Simulation summary

Within BLYP, rhombohedral Ba-Ir-Ni-Cu compound BaIrNiCu in R3m is found to have an E_f of -0.28 eV per atom. Within HISS, Ta6RuCo in Pm-3 is found to have a calculated bandgap of 0.00 eV. Within GGA-PBEsol, blue gold (AuIn2) (+1.5% [110] uniaxial strain) (remark: without LO-TO splitting) is found to have a top zone-centre optical mode of 122 cm-1. tetragonal ZrNbGe2Sb2 in P4mm (-3% biaxial strain parallel to (001), zero out-of-plane strain) was studied in HSE (remark: without LO-TO splitting), where its top zone-centre optical mode equals 268 cm-1. Within r²SCAN, tetragonal BaIrGe (barium iridium germanide) in P4/nmm is found to have a density of states N(E) averaged over approximately EF ± 0.2 eV of 0.627 states/eV per atom, an arithmetic mean of the Voigt and Reuss shear moduli of 18.81 GPa, a Young's modulus (Voigt–Reuss–Hill average) of 46.82 GPa, a C11 of 112.5 GPa, a C12 of 26.88 GPa and a C13 of 10.97 GPa. Within GGA-PBEsol, Ag2InGaTeSe3 in P1 is found to have an incompressibility of 54 GPa. W2CSe2 in R-3m was studied in HSE06+D3(BJ), where its density of states N(E) averaged over approximately EF ± 0.2 eV equals 0.245 states/eV per atom. Within HSEsol, tetragonal BaMnAs (barium manganese arsenide) in P4/nmm (remark: doubtful: it relaxed to a cell whose proportions differ from the given one's by over 8%) is found to have a frequency of the lowest Γ-point optical mode (negative values denote imaginary frequencies) of 58.61 cm-1. orthorhombic CaMgH2N2 in Pnnm was studied in GGA-PBEsol, where its E_f equals -0.69 eV per atom. Within HSE, tetragonal GaAl2BN4 in I-4 (-3% biaxial strain parallel to (001), zero out-of-plane strain) is found to have a calculated bandgap of 4.46 eV. Within r²SCAN, triclinic ZnGa2SeSTe2 in P1 is found to have an E_f of -0.63 eV per atom. Within DFT-LDA, monoclinic SnGe3S8 in C2 (remark: doubtful: it relaxed to a cell whose proportions differ from the given one's by over 8%) is found to have a longitudinal sound velocity vl (polycrystalline) of 3.606 km/s, a transverse sound velocity vt of the polycrystalline aggregate of 2.081 km/s and an elastic Debye temperature θD of 243.0 K. Au3Si in Pm-3m was studied in r²SCAN, where its density of states N(E) averaged over approximately EF ± 0.2 eV equals 0.340 states/eV per atom, its average vF equals 8.807 10⁵ m/s, its isotropically averaged Drude plasma energy equals 6.776 eV and its bulk resistivity × MFP, directional mean equals 10.33 10⁻¹⁶ Ω m². Ba2SrS3 in P-3m1 was studied in r²SCAN, where its calculated density equals 4.062 g/cm^3, its mean NN distance equals 3.131 Å, its a equals 4.449 Å, its unit-cell parameter c equals 10.93 Å and its avg. NN distance at the S site (6 neighbors) equals 3.150 Å. tetragonal Ni-Au-Ag compound Ni2AuAg3 in P4/mmm was studied in OFR2, where its average volume per atom equals 14.6 Å³/atom. trigonal CoPtW2P4 (cobalt platinum tungsten phosphide) in P-3m1 was studied in SevenNet-0 (machine-learned potential) (remark: doubtful: it relaxed to a cell whose proportions differ from the given one's by over 8%), where its frequency of the lowest Γ-point optical mode (negative values denote imaginary frequencies) equals 51.90 cm-1.